- Hf2ZrSSe5 in Cm, +1% (001) biaxial strain: HSE06+D3 lattice parameter a 6.521 Å, unit-cell edge length b 11.29 Å, lattice constant c 6.271 Å, volumetric mass density 6.297 g/cm^3, average nearest-neighbor distance ⟨d_NN⟩ 2.611 Å, shortest bond length from Hf to its first coordination sphere 2.535 Å
- La2O2BrI in P4mm: r²SCAN+D3(BJ) lattice parameter a 4.131 Å, lattice constant c 8.422 Å, volumetric mass density 5.968 g/cm^3, average nearest-neighbor distance ⟨d_NN⟩ 2.716 Å, La–neighbour distance averaged over the 4 closest atoms 2.388 Å
- CdSn3O4 in Amm2: r²SCAN+D3(BJ) lattice parameter a 3.871 Å, unit-cell edge length b 7.468 Å, lattice constant c 9.313 Å, volumetric mass density 6.570 g/cm^3, average nearest-neighbor distance ⟨d_NN⟩ 2.164 Å, shortest bond length from Cd to its first coordination sphere 2.246 Å
- AlBN2 in Pmc21, at 2 GPa: r²SCAN lattice parameter a 2.817 Å, unit-cell edge length b 4.993 Å, lattice constant c 4.544 Å, volumetric mass density 3.420 g/cm^3, average nearest-neighbor distance ⟨d_NN⟩ 1.655 Å, shortest bond length from Al to its first coordination sphere 1.831 Å